Computed values

When a Ni4ZnAl3(1 1 0) slab (P4/mmm, tetragonal) (film thickness 10.1 Å) is calculated with DFT-r2SCAN, the work function is 4.8 eV.

When the (101) surface of Ta4IrCo (P4/mcc) (5.9 Å film) is calculated with DFT (LDA), the work function is 4.1 eV.

We ran DFT-HSE06 on Gd substituting for La in MgLa2GeO6 (R-3) (1 in 6) and found that its net magnetic moment of the simulation cell (spin only) is 7 μ_B and its maximum atom-resolved spin moment is 6.853 μ_B.

When a tin dopant on a manganese site (SnMn) in Ge2MnTe4 (R-3m, rhombohedral) (1-in-4 replacement) is calculated with r2SCAN+rVV10, the density of electronic states g(E) within roughly 0.4 eV on either side of the Fermi level is 0.370 states/eV per atom, the spin polarization near the Fermi level is 32.44 %, the net magnetic moment of the simulation cell (spin only) is 10.48 μ_B and the maximum atom-resolved spin moment is 4.037 μ_B.

When the (11-20) surface of NaCd4As3 (R-3m) (6.7 Å film) is calculated with DFT-PBEsol, the specific surface energy is 0.5 J/m^2.

We ran vdW-DF on La3Zn2Ga (P4/mmm, tetragonal) and found that its density of electronic states g(E) within roughly 0.4 eV on either side of the Fermi level is 0.913 states/eV per atom.

When a Cs2LiCrBr6(10-10) slab (P-3m1, trigonal) (film thickness 19.3 Å) is calculated with mBEEF, the electron affinity (EA) is 3.8 eV.

When a Cd3Se2Te(0 1 0) slab (Fdd2, orthorhombic) (film thickness 13.2 Å) is calculated with DFT-HSE06, the mean nearest-neighbor separation is 2.656 angstrom, the distance between the top and bottom atomic planes of the slab is 11.59 angstrom and the smallest interatomic separation is 2.586 angstrom.

When a neutral Zr vacancy in Hf3Zr3TaN8 (R-3m) (30-atom cell, from the pure elements) is calculated with DFT-PBEsol, the formation enthalpy is 3.8 eV.

We ran DFT-PBEsol on Al4NPAs2 (Pmm2, orthorhombic) and found that its atomic volume is 18 Å³ per atom.

When a neutral germanium vacancy (VGe) (site 3 of 4) in calcium digermanide (CaGe2) (P-3m1, trigonal) (36-atom host supercell) is calculated with DFT-HSE06, the density of electronic states g(E) within roughly 0.4 eV on either side of the Fermi level is 0.152 states/eV per atom.

When CaCu2Zn2 (I4/mmm, tetragonal) is calculated with HISS, the density of electronic states g(E) within roughly 0.4 eV on either side of the Fermi level is 0.352 states/eV per atom.